Crystal	System	Theory	Remark	Bader charge of the reacting C atom at the transition state [e]
bare Ru(0001)	reaction Ru(tmm)(CO)3 → Ru(tmm)(CO)2* + CO* (Ru(tmm)(CO)3 = tricarbonyl(trimethylenemethane)ruthenium) at a full inhibitor layer of HCOOH (bound by HCOOH → CHO2* + ½ H2; 7.6 per nm²), 1.57 nm² cell	r2SCAN+rVV10	the inhibitors move aside, over an unknown barrier	1.23